S<sub>2</sub>TeTl<sub>6</sub>(2-1-13) (space group P31m, no. 157) by r2SCAN+rVV10 => surface energy 0.3 J/m^2